DFT results

| Formula | Space group | Theory | Magnetic moment [μB/atom] |
|---|---|---|---|
| Na₂Pd₃Se₄ | Fmmm | r2SCAN | 0.00 |
| NaLa3V4O12 | P1 | r²SCAN+U | 0.00 |
| Rb₅Au₄O₈F | Pmmm | r2SCAN | 0.00 |
| LaTeI | P2₁/c | r²SCAN+D4 | 0.00 |